According to PET-OMat-S (machine-learned potential), TiNbAl₆ in Cmmm (uniaxially strained by -1.5% along [100], zero transverse strain) has a softest optical mode frequency at q = 0 (negative if unstable) of 151.2 cm^-1. At the DFT (PBEsol) level, Ga₂AlAs₃ in Imm2 ((001) in-plane biaxial strain of +4.5%, no out-of-plane cell relaxation) shows a softest optical mode frequency at q = 0 (negative if unstable) of 78.99 cm^-1. According to r2SCAN meta-GGA, LaYGa₂O₆ in P4/mmm has a softest optical mode frequency at q = 0 (negative if unstable) of -138.6 cm^-1. At the SevenNet-l3i5 (machine-learned potential) level, V6FePt in Pm-3 shows a softest optical mode frequency at q = 0 (negative if unstable) of 111.2 cm^-1. At the SevenNet-l3i5 (machine-learned potential) level, ScBi₂AlO₆ in R3 shows a softest optical mode frequency at q = 0 (negative if unstable) of 86.33 cm^-1. According to DFT-LDA, ordered Ge₀.₃₇₅Si₀.₆₂₅ in P3m1 has a softest optical mode frequency at q = 0 (negative if unstable) of 61.59 cm^-1. At the PET-OMat-S (machine-learned potential) level, ordered PdSi₀.₂₅Ge₀.₇₅ in Pm shows a softest optical mode frequency at q = 0 (negative if unstable) of 83.72 cm^-1. At the PET-OMat-S+D3(BJ) (machine-learned potential) level, TiGeC2 in P63mc (+1.6% biaxial strain in the (0001) plane, other dimensions held) shows a softest optical mode frequency at q = 0 (negative if unstable) of 79.31 cm^-1. At the SevenNet-l3i5 (machine-learned potential) level, PdFePtNi in Pmmm shows a softest optical mode frequency at q = 0 (negative if unstable) of 64.68 cm^-1. At the DFT (PBE) level, cubic Laves phase HfV₂ shows a softest optical mode frequency at q = 0 (negative if unstable) of -85.33 cm^-1. According to SevenNet-0 (machine-learned potential), TaMnMoP₃ in R3 has a softest optical mode frequency at q = 0 (negative if unstable) of 97.48 cm^-1. At the MACE-MPA-0 (machine-learned potential) level, Y2CO in R-3m shows a softest optical mode frequency at q = 0 (negative if unstable) of 121.6 cm^-1. According to DFT (PBEsol), wurtzite CdSe in P6₃mc has a softest optical mode frequency at q = 0 (negative if unstable) of 33.08 cm^-1. According to DFT (PBE), CuO in P4₂/mmc (+1% uniaxial strain parallel to [110]) has a softest optical mode frequency at q = 0 (negative if unstable) of 172.2 cm^-1. At the r2SCAN+D3(BJ) level, ordered Sc₀.₅In₀.₅N in Pmn2₁ shows a softest optical mode frequency at q = 0 (negative if unstable) of 99.77 cm^-1, a ⟨ε_∞⟩ of 6.328 and a direction-averaged n(0) of 2.516. According to MACE-MPA-0 (machine-learned potential), GdSeS in P4/nmm has a softest optical mode frequency at q = 0 (negative if unstable) of 64.41 cm^-1.